Compound & Space group & Method & Remark & Formation enthalpy [eV per atom] \\
\hline
Lu2TiAlO6 & I4/m & PBEsol & - & -3.13 \\
ZnGePAs & P3m1 & PBE+D3(BJ) & doubtful: it includes the strain energy of another functional's geometry & -0.11 \\